Computed values

## Y6GeTe3Se2 (C2/m), (010) surface, 18.6 Å film
hybrid DFT (HSE06) results
theoretical band gap: 0.00 eV

## Fe₂CoPd₃ (P4/mmm, #123)
hybrid DFT (HSE06) results
theoretical band gap: 0.00 eV

## Nb₂Mn₃Ge (P6₃/mmc, #194)
hybrid DFT (HSE06) results
theoretical band gap: 0.00 eV

## TiTa2Se4 (C2/m)
DFT (PBEsol) results
theoretical band gap: 0.00 eV

## SnGe₄Te₅ (Cm, #8)
HSE06@PBE results
theoretical band gap: 0.44 eV

## ScNbPt₂Sn₂ (Pmn2₁, #31)
HSEsol results
theoretical band gap: 0.92 eV

## ZrCuSn (P6₃mc, #186)
HISS results
theoretical band gap: 0.00 eV

## Ag₂Te₃ (Immm, #71)
MS-B86bl results
theoretical band gap: 0.00 eV

## NbWSi₂C₄ (112̄0) surface (P3m1, #156), 4.7 Å thick film
hybrid DFT (HSE06) results
theoretical band gap: 0.00 eV

## Sc₂PSb (C2/m, #12)
DFT (r2SCAN) results
theoretical band gap: 0.00 eV

## LuScS₂Br₂ (Pmm2, #25), two-dimensional structure, 1L
HSE06+D3(BJ) results
theoretical band gap: 3.36 eV

## MgScNi (110) surface (P4/mmm, #123), 6.7 Å thick film
hybrid DFT (HSE06) results
theoretical band gap: 0.00 eV

## Au5Zn4Al (P4/mmm)
hybrid DFT (HSE06) results
theoretical band gap: 0.00 eV

## HfTiCu3 (P4/nmm), (100) surface, 9.5 Å film
hybrid DFT (HSE06) results
theoretical band gap: 0.00 eV

## Si7Ge (Cm)
GFN1-xTB (tight binding) results
theoretical band gap: 0.34 eV

## Ni₂AuCu (I4̄m2, #119)
hybrid DFT (HSE06) results
theoretical band gap: 0.00 eV